First-principles data

Compound, Symmetry, Case, Theory, Remark, Result
alpha-quartz SiO2, -, "Hf–Hf complex (Hf_Si–Hf_Si), charge +1, spin 1/2, about C1 symmetry, nucleus: O with 1 Si at 1.62 Å and 1 Hf at 1.93 Å, 2.47 Å from the atom with the most spin", hybrid DFT (HSE06), -, isotropic ¹⁷O hyperfine coupling a -20.5 MHz; axial ¹⁷O hyperfine coupling b (A∥ = a + 2b) -12.6 MHz; quadrupole coupling eQVzz/h of ¹⁷O -2.66 MHz; field-gradient asymmetry η 0.11; net spin on the atom (in its Voronoi cell) 0.070 electrons; net s spin on the atom (in its PAW sphere) 0.003 electrons
alpha-Al2O3, -, "Ca–vacancy complex (Ca_Al–V_Al), charge -3, spin 1/2, about C1 symmetry, nucleus: O with 4 Al at 1.87 to 2.05 Å, 2.74 Å from the atom with the most spin", PBEsol on HSE06 geometries, -, isotropic ¹⁷O hyperfine coupling a -4.78 MHz; axial ¹⁷O hyperfine coupling b (A∥ = a + 2b) -7.34 MHz; quadrupole coupling eQVzz/h of ¹⁷O 1.45 MHz; net spin on the atom (in its Voronoi cell) 0.044 electrons
ordered Hf0.5Zr0.5O2, "Pc, monoclinic", "Al–Ti complex (Al_Hf–Ti_Hf), polar orthorhombic phase, Hf and Zr in alternate (001) planes, charge -2, spin 1/2, about C1 symmetry, nucleus: O with 1 Ti at 2.07 Å, 1 Zr at 2.10 Å and 1 Hf at 2.13 Å, 2.07 Å from the atom with the most spin", r2SCAN on HSE06 geometries, in a test radical the isotropic part was over 25% off the all-electron value, isotropic ¹⁷O hyperfine coupling a 1.59 MHz; axial ¹⁷O hyperfine coupling b (A∥ = a + 2b) -1.87 MHz
m-HfO2, -, "Ta–Zr complex (Ta_Hf–Zr_Hf), charge -1, spin 1, about C1 symmetry, nucleus: O with 2 Hf at 2.00 to 2.08 Å and 1 Ta at 2.12 Å, 2.12 Å from the atom with the most spin", hybrid DFT (HSE06), -, isotropic ¹⁷O hyperfine coupling a 3.49 MHz; axial ¹⁷O hyperfine coupling b (A∥ = a + 2b) -1.72 MHz; quadrupole coupling eQVzz/h of ¹⁷O -1.63 MHz; field-gradient asymmetry η 0.59; net spin on the atom (in its Voronoi cell) 0.081 electrons; net s spin on the atom (in its PAW sphere) -0.001 electrons
baddeleyite (ZrO2), -, "F–Y complex (F_O–Y_Zr), charge +1, spin 1/2, on the O site with 3 Zr at a mean 2.09 Å, about C1 symmetry, nucleus: O with 3 Zr at 2.05 to 2.18 Å, 2.82 Å from the atom with the most spin", DD-PBE0 on HSE06 geometries, -, isotropic ¹⁷O hyperfine coupling a -7.07 MHz; axial ¹⁷O hyperfine coupling b (A∥ = a + 2b) -8.18 MHz; quadrupole coupling eQVzz/h of ¹⁷O -1.18 MHz; net spin on the atom (in its Voronoi cell) 0.047 electrons
tetragonal SrTiO3, "I4/mcm, tetragonal", "Tc substituting for Ti, charge -1, spin 1, about C2h symmetry, nucleus: O with 1 Ti at 1.86 Å, 1 Tc at 2.02 Å and 4 Sr at 2.75 to 2.80 Å, 2.02 Å from the atom with the most spin, mean of 2 alike", PBEsol on HSE06 geometries, some of the distortion may be the host's own, isotropic ¹⁷O hyperfine coupling a 1.31 MHz; axial ¹⁷O hyperfine coupling b (A∥ = a + 2b) 1.60 MHz; quadrupole coupling eQVzz/h of ¹⁷O -1.86 MHz; net spin on the atom (in its Voronoi cell) 0.048 electrons
MgO, Fm-3m, "Na on Mg's site next to Na on Mg's site, charge 0, spin 1, about D2h symmetry, nucleus: O with 6 Mg at 2.11 to 2.20 Å, 2.65 Å from the atom with the most spin, mean of 2 alike", hybrid DFT (HSE06), "HSE06, which gave the structure, may spread the hole too far", isotropic ¹⁷O hyperfine coupling a -11.8 MHz; axial ¹⁷O hyperfine coupling b (A∥ = a + 2b) -17.9 MHz; quadrupole coupling eQVzz/h of ¹⁷O -4.29 MHz; field-gradient asymmetry η 0.11; net spin on the atom (in its Voronoi cell) 0.218 electrons; net s spin on the atom (in its PAW sphere) 0.005 electrons
β-Ga2O3, -, "Rh substituting for Ga, charge +1, spin 1/2, on the Ga site with 6 O at a mean 2.00 Å, about Cs symmetry, nucleus: O with 2 Ga at 1.86 to 1.98 Å and 1 Rh at 1.97 Å, 1.97 Å from the atom with the most spin, mean of 2 alike", PBEsol on HSE06 geometries, -, isotropic ¹⁷O hyperfine coupling a -5.06 MHz; axial ¹⁷O hyperfine coupling b (A∥ = a + 2b) -10.3 MHz; quadrupole coupling eQVzz/h of ¹⁷O 5.48 MHz; net spin on the atom (in its Voronoi cell) 0.062 electrons